* 1T-platinum(IV) selenide, +3.38% shear strain between [1-100] and [11-20]: HSE06+D3(BJ) computed energy gap 0.00 eV [experiment: PtSe2 (1T, P-3m1): band gap 0.62 eV (film, bilayer, scanning tunneling spectroscopy)]
* RuPd3Ge2Si2 (P4mm): PBEsol magnetic moment 0.06 μB/atom
* cadmium diarsenide (CdAs₂) (I4₁22), -0.8% biaxial strain in the (100) plane: r2SCAN strain energy Es 0.637 meV atom⁻¹, ⟨σ∥⟩ (tension positive) -0.465 GPa
* BaBiSe₂F (P4/nmm), +0.5% uniaxial strain along [110]: AM05 computed lowest direct bandgap 0.684 eV
* CdHg₂ZnTe₄ (I4̄): LDA (remark: doubtful: it includes the strain energy of another functional's geometry) E_f -0.26 eV atom⁻¹
* HgPbS₂ (P4̄m2): MACE-MPA-0 (machine-learned potential) (remark: without LO-TO splitting) highest phonon wavenumber at q = 0 (without LO–TO splitting) 217 cm^-1
* Cu₃AgGa₂Al₂Te₈ (C2), +0.8% biaxial strain in the (001) plane: PBEsol strain energy Es 1.035 meV atom⁻¹, ⟨σ∥⟩ (tension positive) 0.779 GPa
* CuCoCl₃Br (P1): PBEsol atomic volume 25.0 Å³/atom
* CdMnS₂ (Cm), +1% biaxial strain in the (100) plane: PBEsol (remark: doubtful) hole conductivity effective mass (directional harmonic mean) 0.641 m_0
* PbCl₂F (I4/mmm): MS-PBEl atomic volume 33.5 Å³/atom
* Zr₂V₃Cr (R3̄m): LDA electronic DOS in a window of about ±0.2 eV centered on the Fermi energy 1.436 states/eV per atom
* MnIn₂S₂Se₂ (C2), spins parallel: r2SCAN maximum local spin moment 4.271 Bohr magnetons
* HfFe₄Pd (F4̄3m): LDA atomic volume 12.3 Å³/atom
* NbWSi3C5 (P3m1): vdW-DF-C09 (remark: doubtful: it includes the strain energy of another functional's geometry) E_f 0.06 eV atom⁻¹
* alpha-tetrafluoromethane (C2/c), at 1 GPa: HSE06+D3 computed energy gap 12.08 eV
* Hf₂CrN (P6₃/mmc): PET-OMat-S (machine-learned potential) (remark: not the ground state) atomic volume 15.4 Å³/atom
* InBPSb (P222₁): HSE06 computed energy gap 0.00 eV
* Nb9Fe2Co2Si (I4/mcm): PBE computed Eg sampled on the k-grid (possibly larger than the full-zone gap, set to 0 when less than 0.1 eV) 0.00 eV
* FeTlAl (I4mm): PET-OMat-S (machine-learned potential) atomic volume 17.0 Å³/atom
* C2H6Cl2SO (P21): HSE06+D3(BJ) computed energy gap 3.73 eV
* In₇GaSe₄S₄ (P3m1): PET-OMat-S+D3(BJ) (machine-learned potential) atomic volume 27.2 Å³/atom
* Chevrel-phase Mo₃S₄, +1.5% shear strain between [11-20] and [0001]: r2SCAN strain energy Es 0.487 meV atom⁻¹, tangential stress 0.567 GPa
* AlBN₂ (P3m1): PBEsol lattice constant a 2.851 Å, c 4.665 Å, theoretical density 3.327 g/cm3, nearest-neighbor distance averaged over all atoms 1.641 Å, minimum distance from B to its nearest neighbors 1.518 Å, maximum first-shell B–neighbour separation r_max 1.518 Å
* ZrCo₂Al (P4/mmm), P4/mmm order with 67% unlike pairs: MS0 (remark: doubtful: it includes the strain energy of another functional's geometry) energy relative to the ordered Fm3̄m structure 112.6 meV atom⁻¹
* Mo₁₀B₄AsP (I422), +2% uniaxial strain along [100]: r2SCAN electronic DOS in a window of about ±0.4 eV centered on the Fermi energy 0.649 states/eV per atom, strain energy Es 5.004 meV atom⁻¹, applied uniaxial stress (σ > 0 for tension) 6.002 GPa
* ScZr2Rh4Zn (R-3m), -1.5% biaxial strain in the (11-20) plane: r2SCAN atomic volume 16.1 Å³/atom
* Ba3Sc2Bi4 (C2/m), +1.5% biaxial strain in the (100) plane: r2SCAN hole conductivity effective mass (directional harmonic mean) 0.513 m_0, strain energy Es 2.054 meV atom⁻¹, ⟨σ∥⟩ (tension positive) 0.614 GPa
* NiCu₂Al₄ (Cmmm): HSEsol atomic volume 13.5 Å³/atom
* SBr₃ (Cm): HSE06+D3 (remark: doubtful: two programs disagree under rev-vdW-DF2) electron effective mass m* 1.95 m_0
* Cr₃Fe₅ (Cmmm), +2% biaxial strain in the (001) plane: PBEsol (remark: doubtful) electronic DOS in a window of about ±0.2 eV centered on the Fermi energy 1.125 states/eV per atom, spin polarisation in the vicinity of the Fermi level -20.00 %, maximum local spin moment 1.116 Bohr magnetons, strain energy Es 7.149 meV atom⁻¹, ⟨σ∥⟩ (tension positive) 5.231 GPa
* cadmium germanium diphosphide (CdGeP₂) (Amm2): r²SCAN-L electronic DOS in a window of about ±0.4 eV centered on the Fermi energy 0.242 states/eV per atom
* Co4ZnGa3 (P4/mmm): PBEsol atomic volume 11.4 Å³/atom